Computed values

Calculations on MgCd5S2Te4 (P3m1) with r2SCAN yield a lattice constant a of 4.468 angstrom and a c-axis lattice parameter of 21.84 angstrom.